{"compound": "Ba₂Cu₆P₃", "space_group": "P-62m", "method": "r2SCAN+rVV10", "shear modulus [GPa]": 22, "Young's modulus [GPa]": 57}
{"compound": "Zn₄Te₃Se", "space_group": "P-43m", "method": "a calculation of effective masses (r2SCAN on HSE06's structure, without spin-orbit coupling)", "density-of-states mass of the electrons [mₑ]": 0.12, "density-of-states mass of the holes [mₑ]": 1.69, "mean hole mass [mₑ]": 0.55, "electrons' least distance to the next band, among the states near their edge [eV]": 1.21, "electron mass in the lightest direction [mₑ]": 0.13, "electron mass in the heaviest direction [mₑ]": 0.13}
{"compound": "AsSe₂", "space_group": "P2₁", "method": "rev-vdW-DF2", "density [g/cm³]": 5.22, "energy above competing phases [meV/atom]": 37}
{"compound": "Na₂AgP", "space_group": "Cmcm", "method": "derived from AMSET without the carriers' screening of phonons (r2SCAN's bands fitted to HSE06's, with spin-orbit coupling), and from the phonons' Boltzmann equation (r2SCAN)", "peak figure of merit with electrons at 600 K for the lattice scaled from 300 K": 0.54}
{"compound": "BaLa2PtO5", "space_group": "P4/mbm", "method": "r²SCAN", "lattice thermal conductivity in its best direction at 300 K by the Boltzmann equation in r2SCAN [W/(m K)]": 2.76}
{"compound": "Cu3SbSe4", "space_group": "I-42m", "system": "temperature: 300, mass of: Se, mass: 127.6", "method": "Boltzmann equation in r2SCAN+rVV10, with Se's mass set to 127.6", "mean width of the phonons, as a share of their frequency, at 300 K by the Boltzmann equation in r2SCAN, with one element's mass changed [%]": 2.11, "share of the lattice thermal conductivity that is tunnelling between modes at 300 K by the Boltzmann equation in r2SCAN, with one element's mass changed [%]": 2.41, "share of the heat-carrying phonons' scattering that is by four-phonon collisions at 300 K by the Boltzmann equation in r2SCAN, with one element's mass changed [%]": 20.1, "free path beyond which half of the heat is carried at 300 K by the Boltzmann equation in r2SCAN, with one element's mass changed [nm]": 62.5}
{"compound": "Nb₃AuAl₃", "space_group": "Cmcm", "system": "start: r²SCAN", "method": "G₀W₀@r2SCAN", "lifetime of electrons at 2 eV by G0W0 [fs]": 7.0, "inelastic mean free path of electrons at 2 eV by G0W0 [nm]": 1.6, "lifetime of holes at 2 eV by G0W0 [fs]": 5.4, "inelastic mean free path of holes at 2 eV by G0W0 [nm]": 1.2, "inelastic mean free path of electrons at 5 eV by G0W0 [nm]": 0.6}
{"compound": "Sc₃GaC", "space_group": "Pm-3m", "method": "r2SCAN+rVV10", "volume [Å³ per atom]": 17.7}
{"compound": "Pd21Ge8", "space_group": "I41/a", "method": "Meep, on r2SCAN", "wire-grid extinction ratio at 248 nm [dB]": 22.2, "wire-grid transmittance at 248 nm [%]": 44}
{"compound": "Hf₂Ti₂C₃", "space_group": "C2/m", "method": "r²SCAN", "resistivity at 300 K of a square wire 8 nm wide in r2SCAN [μΩ cm]": 24.1}
{"compound": "Cs₄IrO₅", "space_group": "I4", "method": "r²SCAN", "magnetic moment [μB per atom]": 0.00}
{"compound": "Zn₃InAlSe₆", "space_group": "R3", "method": "r2SCAN+rVV10", "bulk modulus [GPa]": 47}
{"compound": "ZrRuSi", "space_group": "P-62m", "method": "r²SCAN", "magnetic moment [μB per atom]": 0.00}
{"compound": "Ni3Sn7", "space_group": "Im-3m", "method": "anisotropic Eliashberg theory in PBEsol", "superconducting temperature by anisotropic Eliashberg theory [K]": 2.0}
{"compound": "Mg₂Cu₃Si", "space_group": "P6₃/mmc", "method": "r²SCAN", "density [g/cm³]": 5.29, "energy above competing phases [meV/atom]": -74, "cohesive energy [eV/atom]": 3.54, "states at Fermi level [per eV per atom]": 0.21}
{"compound": "NbCuSi", "space_group": "Pnma", "system": "(101) surface plane", "method": "r²SCAN", "work function [eV]": 4.81}
{"compound": "WFeSi", "space_group": "F-43m", "method": "r²SCAN", "lattice thermal conductivity in its best direction at 300 K by the Boltzmann equation in r2SCAN [W/(m K)]": 37.99}
{"compound": "Mg₃Fe₄V₆O₂₄", "space_group": "P-1", "method": "r2SCAN+U", "calculated band gap [eV]": 2.67}
{"compound": "Cs₂NbF₆", "space_group": "P-3m1", "method": "r²SCAN", "bulk modulus [GPa]": 26}
{"compound": "Sc3TiO6", "space_group": "R-3", "method": "r²SCAN", "remark": "the magnetic order is undecided", "magnetic moment [μB per atom]": 0.10}
{"compound": "cubic lutetium oxide", "method": "HSE06", "calculated least direct gap [eV]": 5.36, "observed": "band gap 5.5 eV"}
{"compound": "Ag₂MgSnS₄", "space_group": "P-42m", "method": "r²SCAN", "lattice thermal conductivity along a at 300 K by the Boltzmann equation in r2SCAN [W/(m K)]": 1.22, "lattice thermal conductivity along b at 300 K by the Boltzmann equation in r2SCAN [W/(m K)]": 1.22, "lattice thermal conductivity along c at 300 K by the Boltzmann equation in r2SCAN [W/(m K)]": 0.75, "free path beyond which half of the heat is carried at 300 K by the Boltzmann equation in r2SCAN [nm]": 6.7, "mean lattice thermal conductivity with one isotope of each element at 300 K by the Boltzmann equation in r2SCAN [W/(m K)]": 1.07, "share of the heat-carrying phonons' scattering that is by four-phonon collisions at 300 K by the Boltzmann equation in r2SCAN [%]": 33.6}
{"compound": "Th₃C₂O", "space_group": "Immm", "system": "(001) surface plane", "method": "r2SCAN+rVV10", "work function [eV]": 2.15}
{"compound": "Cu2MgSiSe3S", "space_group": "Cm", "method": "AMSET without the carriers' screening of phonons (r2SCAN's bands fitted to HSE06's, with spin-orbit coupling)", "mobility of electrons at 600 K by AMSET [cm²/(V s)]": 133, "peak power factor with electrons at 600 K by AMSET [μW/(cm K²)]": 5.6, "Seebeck coefficient with 10¹⁹ electrons per cm³ at 600 K by AMSET [μV/K]": -193, "peak figure of merit with electrons at 600 K for an assumed lattice": 0.28, "mobility of electrons at 600 K by AMSET along the second-best axis [cm²/(V s)]": 135, "rate at which polar phonons scatter electrons in the pure crystal at 600 K [per ps]": 55.0}
{"compound": "6H-silicon carbide", "space_group": "P6₃mc", "method": "Boltzmann equation in r2SCAN", "share of the lattice thermal conductivity that is tunnelling between modes at 300 K by the Boltzmann equation in r2SCAN [%]": 0.20, "ratio of the best direction's lattice thermal conductivity to the worst's at 300 K by the Boltzmann equation in r2SCAN": 1.57, "lattice thermal conductivity in its worst direction at 300 K by the Boltzmann equation in r2SCAN [W/(m K)]": 267.52, "mean width of the phonons, as a share of their frequency, in r2SCAN at 300 K [%]": 0.1, "mean lattice thermal conductivity in r2SCAN at 300 K [W/(m K)]": 369.78, "observed": "thermal conductivity 4.9 W/(cm K) (6H, 300 K)"}
{"compound": "Sr₃Cr₂S₆", "space_group": "R-3c", "method": "Boltzmann equation in r2SCAN", "share of the lattice thermal conductivity that is tunnelling between modes at 300 K by the Boltzmann equation in r2SCAN [%]": 13.23, "mean width of the phonons, as a share of their frequency, in r2SCAN at 300 K [%]": 2.1}
{"compound": "InAsTe₃", "space_group": "R3m", "method": "rev-vdW-DF2", "volume [Å³ per atom]": 29.5}
{"compound": "hafnium indium carbide MAX phase", "space_group": "P6₃/mmc", "method": "r²SCAN", "shear modulus [GPa]": 102, "Young's modulus [GPa]": 245}
{"compound": "LaNdSe₃", "space_group": "Pnma", "method": "r2SCAN+rVV10", "volume [Å³ per atom]": 27.4}
{"compound": "As₂TeSe₂", "space_group": "C2/m", "method": "r2SCAN+rVV10", "volume [Å³ per atom]": 26.1}
{"compound": "Ca₃Sn₂O₇", "space_group": "Cmc2₁", "method": "r2SCANh", "static dielectric constant": 13.1}
{"compound": "fergusonite LuNbO4", "space_group": "C2/c", "method": "HSE06", "calculated least direct gap [eV]": 5.32}